Calculated properties

According to vdW-DF-C09, MgZn2O3 (space group No. 156) (+3% biaxial strain in the (0001) plane, other dimensions held) has a mean electron mass of 0.20 electron masses.
According to vdW-DF-cx, SrYCoO4 (space group No. 63) (Amm2 order with 78% unlike pairs) (remark: doubtful) has a spin polarisation near the Fermi level of -29.87 % and a largest spin moment on one atom of 0.383 μB.
According to PET-OMat-S (machine-learned potential), Mg2CdZnO4 (space group P3m1) (+1% biaxial strain in the (11-20) plane) has a volume of 13.5 Å³ per atom.
According to PET-OMat-S (machine-learned potential), GaAlN2 (space group No. 156) (-3.6% biaxial strain in the (0001) plane) has an energy relative to the unstrained cell of 42.16 meV/atom and a mean in-plane stress, positive in tension of -17.70 GPa.
According to PET-OMat-S (machine-learned potential), Al2PAs (space group No. 115) has a volume of 22.2 Å³ per atom.
According to PBE, InGa3Al2P6 (space group Cm) (+2.4% biaxial strain in the (100) plane, other dimensions held) has a hole mass (harmonic mean over directions) of 0.228 m_e, an energy relative to the unstrained cell of 13.45 meV/atom and a mean in-plane stress, positive in tension of 4.007 GPa.
According to rev-vdW-DF2, MoO3-II (space group P21/m) (-0.5% uniaxial strain along [010]) has an energy relative to the unstrained cell of 0.232 meV/atom and a uniaxial stress, positive in tension of -1.116 GPa.
At the PBEsol level, an isolated sheet of SnGeSe4 (+2.4% biaxial strain in its plane) shows a hole mass (harmonic mean over directions) of 0.368 m_e, an energy relative to the unstrained cell of 11.63 meV/atom and a mean in-plane stress, positive in tension of 1.935 N/m.
According to r²SCAN+D4, CuInSe2 (space group P-4m2) (at 2 GPa) (remark: doubtful: the gap is so narrow that the bands may be crossed or inverted) has a theoretical band gap of 0.10 eV. Measurements on CuInSe2 (chalcopyrite, I-42d) at ambient pressure find a band gap of 1.02 eV (300 K).
According to PET-OMat-S+D3(BJ) (machine-learned potential), Ga8Te2Se3S3 (space group No. 156) has a shear modulus (Hill average) of 18.68 GPa, a Young's modulus (Hill average) of 46.58 GPa, an elastic constant C11 of 86.74 GPa, an elastic constant C12 of 24.06 GPa, an elastic constant C13 of 11.00 GPa and an elastic constant C33 of 37.52 GPa.
According to PBE, V2RuFe3P12 (space group P2/m) has a net moment of 0.10 μB per atom.
According to PET-OMat-S (machine-learned potential), Ga5Sb4Bi (space group No. 8) has a shear modulus (Hill average) of 26.74 GPa, a Young's modulus (Hill average) of 65.87 GPa, a Poisson's ratio (Hill average) of 0.232, a longitudinal speed of sound in a polycrystal of 3.684 km/s, a transverse speed of sound in a polycrystal of 2.176 km/s and an elastic Debye temperature of 229.2 K.
At the HSE06 level, Zr2TiSiO8 (space group I-4m2) shows a theoretical smallest direct gap of 5.380 eV.
According to PET-OMat-S (machine-learned potential), Ti2Fe4SnC (space group No. 166) has a shear modulus (Hill average) of 55.19 GPa, a Young's modulus (Hill average) of 147.1 GPa, an elastic constant C11 of 212.4 GPa, an elastic constant C12 of 111.1 GPa, an elastic constant C13 of 93.35 GPa and an elastic constant C33 of 314.6 GPa.
According to PBEsol, Hf2Zr5N7 (space group No. 12) (C2/m order with 48% unlike pairs) has a density of states within about 0.4 eV of the Fermi level of 0.314 states/eV per atom and an energy relative to the C2/m order with 38% unlike pairs of 0.921 meV/atom.
According to PBE, Fe3SSe2 (space group P63/mmc) (remark: doubtful) has a density of states within about 0.4 eV of the Fermi level of 0.927 states/eV per atom, a spin polarisation near the Fermi level of -4.22 % and a largest spin moment on one atom of 1.309 μB.